## PbHfO4 (space group P-421m), (111) surface plane
r2SCAN+rVV10 results
remark: may be polar
surface energy per unit area: 1.56 J m-2

## CaCuAs (space group P-6m2), (0001) surface
DFT-r2SCAN results
surface energy per unit area: 1.07 J m-2

## Ca2ZnN2 (space group I4/mmm), (110) surface
r2SCAN+rVV10 results
surface energy per unit area: 0.83 J m-2

## K2Pt3 (space group P-3m1), (0001) surface plane
r2SCAN+rVV10 results
surface energy per unit area: 0.13 J m-2

## Ba3Pb5 (space group Cmcm), (110) surface plane
DFT-PBE results
surface energy per unit area: 0.38 J m-2

## PrCoGe (space group P4/nmm), (001) surface, no spin
DFT-r2SCAN results
surface energy per unit area: 0.47 J m-2

## TiCuSn (space group P63mc), (11-20) surface plane
DFT-r2SCAN results
surface energy per unit area: 1.39 J m-2

## LaCu3Zn2 (space group P6/mmm), (0001) surface
DFT-r2SCAN results
surface energy per unit area: 1.27 J m-2